Crystal; Symmetry; System; Functional; Remark; Result
vitreous TiSi2O6; -; reaction Si-O + H2O → Si-OH + H-O of one molecule with one Si-O bond, one site chosen for a low-lying TS, bond length 1.66 Å, attacked Si neighbors: 4 O, leaving O neighbors: 1 Si + 1 Ti, Si–O–Ti angle: 142°; r²SCAN+rVV10; "this method missed its lab check on reaction energies; a learned potential made the glass; other bonds change too; the search is unsure in glasses with a metal; counted from a lower form of the glass"; "free energy of reaction (each gas at 1 bar, 25 °C) -0.22 eV; free energy of reaction (each gas at 1 bar, 400 °C) 0.42 eV; free energy of reaction (each gas at 1 bar, 900 °C) 1.24 eV"
amorphous Si40O70 (SiOₓ, x = 1.75); -; reaction Si-O + HCl → Si-Cl + H-O of one molecule with one Si-O bond, at one Si–O bond taken as typical, 1.62 Å long and at 156° to the leaving atom's other bond, attacked Si coordinated to 3 O and 1 Si, leaving O to 2 Si; rev-vdW-DF2 on r²SCAN+rVV10 geometries; "barely checked against measurements; the glass is a bond-switching model; probably about 0.2 eV too low, to judge by coupled cluster on molecules"; "transition-state energy (relative to the free gas and the empty glass) 2.10 eV; activation barrier (from the molecule's lowest state beside the bond) 1.07 eV"
fluorinated α-Al2O3(0001), with 15.3 bridging F per nm², then modified (O replaced by 2 F: 4.4 per nm²); -; recoil ejection of AlF from the surface, outward-normal kick to the whole AlF group incl. shared ligands, 5 Al-F and 1 F-Al bonds to the surface, Al 1.17 Å below the highest atom, 1.37 nm² cell, 0 K; DFT (r2SCAN); on a coarse k-mesh that may miss the band edges; calculated band gap of the slab (before the kick) 6.91 eV
aqueous cleavage of the Si-Si bond of SiH2(NH2)-SiH3 (a cluster model of silicon-rich nitride) by water; -; pure water, 3 explicit water molecules added, via the associative pathway; ωB97M-V/SMD//B3LYP-D4; this method missed its lab check; electronic energy of the product complex relative to the separated reactants -161.2 kJ/mol
alpha-quartz SiO2; P3221; Re on Si's site, charge +1, spin 1, about C2 symmetry, nucleus: O with 2 Si at 1.60 to 1.62 Å, 3.52 Å from the atom with the most spin, mean of 2 alike; hybrid DFT (HSE06); -; "isotropic ¹⁷O hyperfine coupling a -0.40 MHz; axial ¹⁷O hyperfine coupling b (A∥ = a + 2b) -0.28 MHz; quadrupole coupling eQVzz/h of ¹⁷O -5.25 MHz; field-gradient asymmetry η 0.30; net spin on the atom (in its Voronoi cell) 0.002 electrons; net p spin on the atom (in its PAW sphere) 0.001 electrons"
reaction Nb(Cp)* → Nb(cyclo[CCHCHCHCH])* + H* on Si-terminated NbSi2(10-12) precovered with 15.6 Si per nm²; -; surface cell area 1.53 nm²; rev-vdW-DF2; "the layer has a lower arrangement that the search missed; the saddle has no imaginary mode on a rigid slab; the surface itself rearranges; counts from the reactant's rearranged layer; the layer is metastable; the barrier may be too low, as DFT didn't follow the whole path; the saddle is mainly another motion than the bond's breaking"; "C-H distance in the transition state (breaking bond) 1.15 Å; net Bader charge on the adsorbate in the transition state 0.59 e; zero-point correction to the forward barrier -0.08 eV"
polar orthorhombic (Pca21) Hf0.5Zr0.5O2 with Sn on 6.25% of the cation sites; -; ε = -2% (biaxial), (111) film, Hf15Zr15Sn2O64 SQS supercell, uniform P reversal along the tetragonal-mediated path; DFT (r2SCAN); "the same calculation in r2SCAN+rVV10 missed its lab check; real films switch at far lower fields"; "intrinsic coercive field from the path's steepest slope (forward) 10.2 MV/cm; intrinsic coercive field from the path's steepest slope (backward) 9.8 MV/cm"
CNH2* → CNH* + H* on the Mo/Si-terminated (110) surface of tetragonal MoSi2; -; -; rev-vdW-DF2; this method missed its lab check; activation barrier from the adsorbed reactant 1.31 eV
polar orthorhombic (Pca21) Hf0.5Zr0.5O2 with Pr on 12.5% of the cation sites and compensating vacancies on 3.12% of the O sites; -; stress-free, one quasi-random Hf14Zr14Pr4O62 cell; DFT (r2SCAN); not checked against measurements; mean optical permittivity 4.75
thermal ALD of CoSi on Co/Si-terminated CoSi(100) from Co(iPr-amd)2, then SiH4, then H2; -; doses: 10 Pa for 2 s then 100 Pa for 10 s then 100 Pa for 10 s, with 5 s purges, iPr-amd: N,N'-diisopropylacetamidinate; a mean-field microkinetic model on rev-vdW-DF2 (worse than guessing on published processes); "this model missed its lab check; growth from the precursor alone may be false; the precursor already loosens a ligand as it lands; the model has no sink for the precursor's carbon, so any that stays limits growth; unlimited, CVD-like growth from an endless supply of gas, off the film's composition, with solid Si3N4 favoured"; "net Co growth per cycle (100 °C) 0.52 atoms/nm²; net Si growth per cycle (100 °C) 1.0 atoms/nm²"
a single Cr adatom on Si(100)-(2×1), with one Cl on each dimer atom; -; -; DFT-PBEsol; "the same calculation in r2SCAN+rVV10 missed its lab check on metal adatoms; the adatom is metastable, as it's lower once it enters or rearranges the surface"; adsorption energy from the free atom (negative if bound) -2.398 eV
reaction 31 Ni(Me-amd)2(g) + 12 SiHCl3(g) → Ni31Si12(s) + 62 CH3NC(CH3)NCH2(g) + 19 H2(g) + 36 HCl(g); -; Me-amd: N,N'-dimethylacetamidinate; ωB97M-V with measured sublimation enthalpies and rev-vdW-DF2's formation energy of the solid; this method missed its lab check; reaction enthalpy at 298 K 48.73 eV